Computed values

At the r²SCAN level, NaBaSb in Pnma shows a density of 4.43 g/cm³, an energy above competing phases of -72 meV/atom and a cohesive energy of 2.95 eV/atom.
At the r2SCAN+U level, Ac2NiPdO6 in P21/c shows a density of 9.27 g/cm³ and an energy above competing phases of -51 meV/atom.
According to r²SCAN, Ti₂OF₅ in I4/mmm has a density of 2.98 g/cm³, an energy above competing phases of 1 meV/atom, a cohesive energy of 5.68 eV/atom and a states at Fermi level of 0.33 per eV per atom.
According to r²SCAN, TlAuSe₂ in P4/mbm has a density of 8.36 g/cm³, an energy above competing phases of -20 meV/atom and a cohesive energy of 2.92 eV/atom.
At the r²SCAN level, hexagonal tungstic oxide in P6/mmm shows a density of 6.45 g/cm³ and a cohesive energy of 6.39 eV/atom. Measurements on WO3 (P21/c) find a density of 7.16 g/cm³ (specific gravity) and a cohesive energy of 2439.8 kJ/mol (standard enthalpy of atomisation at 298 K).
According to r²SCAN, LaCu₄Cl₁₂ in Im3̄ has a density of 3.61 g/cm³, an energy above competing phases of 110 meV/atom, a cohesive energy of 3.15 eV/atom and a states at Fermi level of 0.43 per eV per atom.
According to r2SCAN+rVV10, C3N in R-3m has a density of 2.52 g/cm³, an energy above competing phases of 223 meV/atom and a cohesive energy of 6.77 eV/atom.
According to r²SCAN, Sr₂Ca₂Ag in I4/mmm has a density of 3.01 g/cm³, a cohesive energy of 2.21 eV/atom and a states at Fermi level of 1.20 per eV per atom.
According to r2SCAN+rVV10, CrSn₂NbO₆ in R3 has a density of 5.14 g/cm³, an energy above competing phases of 51 meV/atom and a cohesive energy of 5.65 eV/atom.
According to r²SCAN, CuFe₂InTe₄ in I4̄2m has a density of 5.70 g/cm³, an energy above competing phases of 82 meV/atom and a cohesive energy of 3.26 eV/atom.
At the r2SCAN+rVV10 level, Hg₂GeTe₄ in I4̄ shows a density of 7.17 g/cm³, an energy above competing phases of -24 meV/atom and a cohesive energy of 2.35 eV/atom.
At the r2SCAN+rVV10 level, Pd5Br2Cl8 in Cm shows a density of 4.64 g/cm³ and a cohesive energy of 3.00 eV/atom.
At the r²SCAN level, Sc4Zr3S12 in P2/m shows a density of 3.24 g/cm³, an energy above competing phases of 16 meV/atom and a cohesive energy of 5.60 eV/atom.
At the r²SCAN level, Li₂AgLuCl₆ in P3̄1c shows a density of 3.76 g/cm³, an energy above competing phases of 17 meV/atom and a cohesive energy of 3.78 eV/atom.
According to PBE, TbRu₃B₂ in P6/mmm has a density of 10.09 g/cm³, an energy above competing phases of -5 meV/atom and a states at Fermi level of 0.61 per eV per atom.
At the PBE level, LiNiGa2 in Fm-3m shows a density of 6.56 g/cm³, an energy above competing phases of -8 meV/atom, a cohesive energy of 3.28 eV/atom and a states at Fermi level of 0.26 per eV per atom.
At the r²SCAN level, Sm₂Mg₅Ni₂Cd in Amm2 shows a density of 4.93 g/cm³, an energy above competing phases of 35 meV/atom and a states at Fermi level of 0.52 per eV per atom.
At the r²SCAN level, B₄C₃ in P6₃/m shows a density of 2.40 g/cm³ and a cohesive energy of 6.72 eV/atom.
According to r2SCAN+U, tellurium(VI) oxide in R3̄c has a density of 6.32 g/cm³. As measured, TeO3 (R-3c) has a density of 5.07 g/cm³.
According to r2SCAN+U, NiCr₃O₆ in R3 has a density of 5.36 g/cm³, an energy above competing phases of 29 meV/atom and a states at Fermi level of 0.20 per eV per atom.
According to PBE, Li₂CoF₄ in Cmmm has a density of 3.20 g/cm³, an energy above competing phases of 20 meV/atom and a cohesive energy of 4.24 eV/atom.
At the PBE level, Sc2Fe in I4/mcm shows a density of 4.27 g/cm³, an energy above competing phases of 59 meV/atom, a cohesive energy of 4.46 eV/atom and a states at Fermi level of 1.33 per eV per atom.
At the r²SCAN level, cerussite (lead(II) carbonate) shows a density of 6.58 g/cm³, an energy above competing phases of -75 meV/atom and a cohesive energy of 5.28 eV/atom. When it is measured, the density is 6.61 g/cm³ and the cohesive energy is 2358.3 kJ/mol (298.15 K, atomisation enthalpy at 298 K).
At the PBE level, Rb3WN3 in C2/m shows a density of 4.87 g/cm³, an energy above competing phases of 57 meV/atom and a cohesive energy of 4.11 eV/atom.
At the r²SCAN level, FeGa₂ in Fmmm shows a density of 6.70 g/cm³, a cohesive energy of 3.44 eV/atom and a states at Fermi level of 0.385 per eV per atom.
According to r²SCAN, BaCu₆O₈ in Fm3̄m has a density of 5.12 g/cm³, an energy above competing phases of 283 meV/atom, a cohesive energy of 4.01 eV/atom and a states at Fermi level of 0.49 per eV per atom.
At the r²SCAN level, LuAgPb in P-62m shows a density of 11.50 g/cm³, an energy above competing phases of 20 meV/atom, a cohesive energy of 3.70 eV/atom and a states at Fermi level of 0.12 per eV per atom.
According to r2SCAN+rVV10, ThCr2Si2-type BaRu2As2 in I4/mmm has a density of 7.69 g/cm³, an energy above competing phases of -146 meV/atom, a cohesive energy of 5.16 eV/atom and a states at Fermi level of 0.33 per eV per atom.
At the r²SCAN level, Rh₃H₈ in I4/mmm shows a density of 7.17 g/cm³, an energy above competing phases of -31 meV/atom, a cohesive energy of 3.21 eV/atom and a states at Fermi level of 0.13 per eV per atom.
According to r2SCAN+rVV10, RbAgO in I4/mmm has a density of 4.89 g/cm³ and a cohesive energy of 3.14 eV/atom.
According to r2SCAN+U, Ba₄MnO₅ in Cmcm has a density of 5.88 g/cm³ and an energy above competing phases of 18 meV/atom.
At the PBE+U level, zinc-blende cobalt monoxide in F4̄3m shows a density of 5.10 g/cm³. As measured, CoO (NaCl structure, Fm-3m) has a density of 6.438 g/cm³.